Simulation summary

crystal	system	method	remark	result
Si<sub>2</sub>H<sub>6</sub>* + F* → SiH<sub>3</sub>SiH<sub>2</sub>* + HF* on Si-terminated Mo<sub>3</sub>Si(110)	-	rev-vdW-DF2	not checked against measurements; an adsorbate has partly split	reaction energy (each species adsorbed separately) 0.63 eV
SiOC(CH<sub>3</sub>)(CHC(CH<sub>3</sub>)(O))_ad → acac_ad + Si_ad on ruthenium (10-15)	acac: acetylacetonate	optB88-vdW//rev-vdW-DF2	not checked against measurements	reaction energy (each species adsorbed separately) -0.24 eV
amorphous SiO<sub>2</sub> with 4.1 OH/nm²	reaction O-H* + Ru(acac)2(CO)2 → O-Ru(acac)(CO)2* + Hacac (Ru(acac)2(CO)2 = bis(acetylacetonato)dicarbonylruthenium), slab cell with a surface area of 1.45 nm²	ωB97M-V//r2SCAN+rVV10	not checked against measurements; one patch of a glass that a learned potential made; the slab has a lower form	reaction energy (from the separated reactants to the adsorbed products) -1.00 eV; reaction energy (from the separated reactants to the separated products) 1.06 eV; reaction energy (from the separated reactants to the separated products, with the surface annealed) 0.73 eV; desorption energy of the gaseous product 2.06 eV
reaction dmap* → CH3N(CH3)CHCH(CH3)O* + H* on Si-terminated NiSi2(111)	dmap: 1-dimethylamino-2-propoxide	r2SCAN+rVV10//rev-vdW-DF2	not checked against measurements	reaction energy (each species adsorbed separately) 0.58 eV
transfer of the cyclo-CH<sub>2</sub>CHCHCHCHCH ligand from the Rh adatom of Rh(cyclo-CH<sub>2</sub>CHCHCHCHCH)* to the Rh(211) surface	-	RPBE//rev-vdW-DF2	this method puts whole depositions too far uphill	reaction energy (each species adsorbed separately) 0.08 eV
HCOO* → CO<sub>2</sub>* + H* on Mo(111)	-	r2SCAN+rVV10//rev-vdW-DF2	not checked against measurements	reaction energy (each species adsorbed separately) -0.36 eV
AlH<sub>2</sub>I(a) → AlH<sub>2</sub>(a) + I(a) on RhAl(110)-Al/Rh	-	RPBE//rev-vdW-DF2	this method puts whole depositions too far uphill; a bond is so stretched that an adsorbate may be little more than its pieces	reaction energy (each species adsorbed separately) 0.05 eV
SiH<sub>3</sub>SiH<sub>2</sub>SiH<sub>2</sub>* → SiH<sub>2</sub>SiH<sub>2</sub>* + SiH<sub>3</sub>* on the Si-terminated ZrSi<sub>2</sub>(021) surface (c < a < b)	-	rev-vdW-DF2	not checked against measurements	reaction energy (each species adsorbed separately) -1.63 eV